With r2SCAN+rVV10//rev-vdW-DF2, we obtain for CHCC* → CHC* + C* on Si-terminated PtSi(011) (b < a < c setting) (remark: not checked against measurements) a reaction energy with each species adsorbed separately of 1.37 eV.